Task: estimate the r²SCAN+rVV10 result for a bilayer of H-WSeTe (Te-W-Se from the bottom) on H-WSeTe (Se-W-Te from the bottom) in AbA CbC stacking (sites lettered from the bottom, anions in capitals) (remark: not checked against measurements).
Answer: total energy minus that of the AbA BaB stacking sequence 42.91 meV per unit cell, interlayer distance between facing atomic planes 3.853 Å, rigid-layer shear (C) mode frequency 5.9 cm⁻¹ and rigid-layer breathing mode frequency 20.5 cm⁻¹